LAK with a full core hole on r²SCAN geometries gives an O atom (neighbours Ga at 1.86 Å (which has 5 O), Ga at 1.87 Å (4 O), In at 2.18 Å (5 O)) in amorphous In-Ga-Zn oxide (In:Ga:Zn = 1:3:2) (defect-free, quenched sample 3, 1 eV broadening, energy scale calibrated to ZnO's measured peak) (remark: such values missed their lab check; a learned potential made the glass) a X-ray absorption onset E_onset at the O K edge (0.25 Mb criterion) of 531.88 eV, an E_centroid (O K-edge XAS, 528–548 eV) of 538.63 eV, an O K-edge XAS peak position (1st of 4 peaks) of 534.9 eV, an O K-edge XAS peak position (peak 2 of 4) of 538.5 eV, an O K-edge absorption peak energy (3rd of 4 peaks) of 540.6 eV and a 4th peak energy in O K-XANES (of 4 peaks) of 547.2 eV.